First-principles data

2H-WS2 (P63/mmc), K on W's site / G₀W₀@r2SCAN + r2SCAN+rVV10 relaxation energies (remark: not converged with the cell's size; a lower state may be missing; not checked against measurements) / (1-/2-) double acceptor level above the valence band 0.80 eV